| formula | space group | case | functional | result |
|---|---|---|---|---|
| sodium metaborate (NaBO2) | Cmc2_1, No. 36 | uniaxially strained by -1.5% along [010] | hybrid DFT (HSE06) | longest Na bond length in the first coordination shell 2.394 angstrom; mean transverse strain ε_trans 0.930 % |
| NaO2Cl | C2/c | +1% uniaxial strain along [001] | DFT (r2SCAN) | longest Na bond length in the first coordination shell 2.497 angstrom; mean transverse strain ε_trans -0.267 % |
| BiYNa2Te4 | P2/m, No. 10 | biaxially strained by +2% in the (100) plane | DFT (r2SCAN) | longest Na bond length in the first coordination shell 3.346 angstrom; perpendicular strain ε⊥ along the (100) normal -1.535 % |
| NaTl3Br4 | Cmmm | - | DFT (r2SCAN) | longest Na bond length in the first coordination shell 3.128 angstrom |
| PbNa2I4 | Cmmm, No. 65 | - | DFT (r2SCAN) | longest Na bond length in the first coordination shell 3.258 angstrom |
| SrLiNaBr4 | Cm, No. 8 | pressure: 2 GPa | hybrid DFT (HSE06) | longest Na bond length in the first coordination shell 2.889 angstrom; relative change in volume ΔV/V0 -11.69 % |
| GaNaAs | C2/m, No. 12 | pressure: 1.5 GPa | hybrid DFT (HSE06) | longest Na bond length in the first coordination shell 2.967 angstrom; relative change in volume ΔV/V0 -3.778 % |
| Na3Li3TePo2 | Imm2 | +1.5% uniaxial strain along [001] | DFT (r2SCAN) | longest Na bond length in the first coordination shell 3.674 angstrom; mean transverse strain ε_trans -0.392 % |